ZrRhAl (P-62m) by HSE06 (remark: without LO-TO splitting) → highest-frequency Γ mode without LO–TO splitting 341 cm-1
ordered Ga0.5Al0.5P0.5Sb0.5 (P3m1, #156), +3.38% shear deformation between [0001] and [11-20] by PET-MAD-S 1.6 (machine-learned potential) (remark: without LO-TO splitting) → highest-frequency Γ mode without LO–TO splitting 414 cm-1
KGaBr6 (P1, #1) by PBEsol (remark: without LO-TO splitting) → highest-frequency Γ mode without LO–TO splitting 275 cm-1
Fe3Cu4 (R3, #146) by MACE-MPA-0 (machine-learned potential) (remark: without LO-TO splitting) → highest-frequency Γ mode without LO–TO splitting 210 cm-1
Sc2Rh4ZnAl (P4/mmm, #123) by PBEsol (remark: without LO-TO splitting) → highest-frequency Γ mode without LO–TO splitting 348 cm-1
Lu3InC (Pm-3m, #221) by r2SCAN (remark: without LO-TO splitting) → highest-frequency Γ mode without LO–TO splitting 402 cm-1
BaAgCuPb2 (P4/nmm, #129) by PBEsol (remark: without LO-TO splitting) → highest-frequency Γ mode without LO–TO splitting 159 cm-1
MgAg2SiTe4 (I-42m, #121) by N12 (remark: without LO-TO splitting) → highest-frequency Γ mode without LO–TO splitting 356 cm-1
CoAgNi5 (R3m) by SevenNet-0 (machine-learned potential) (remark: without LO-TO splitting) → highest-frequency Γ mode without LO–TO splitting 303 cm-1
TlMgBiI6 (P312) by r2SCAN (remark: without LO-TO splitting) → highest-frequency Γ mode without LO–TO splitting 193 cm-1
Fe2Pt2PdNi2 (C2/m) by PET-OMat-S (machine-learned potential) (remark: without LO-TO splitting) → highest-frequency Γ mode without LO–TO splitting 248 cm-1
BaPt2Si (Pmmn, #59) by MACE-MPA-0 (machine-learned potential) (remark: without LO-TO splitting) → highest-frequency Γ mode without LO–TO splitting 325 cm-1
Fe4CoGa5 (P4/mmm, #123) by PET-OMat-S (machine-learned potential) (remark: without LO-TO splitting) → highest-frequency Γ mode without LO–TO splitting 256 cm-1
CsMnFeCl6 (P312) by MACE-MPA-0 (machine-learned potential) (remark: not the ground state; without LO-TO splitting) → highest-frequency Γ mode without LO–TO splitting 254 cm-1
C5H5ClIAs (P21/m, #11), under an applied pressure of 3 GPa by HSE06+D3(BJ) (remark: without LO-TO splitting) → highest-frequency Γ mode without LO–TO splitting 3242 cm-1
SrScS2 (R-3m, #166) by HSE06 (remark: without LO-TO splitting) → highest-frequency Γ mode without LO–TO splitting 296 cm-1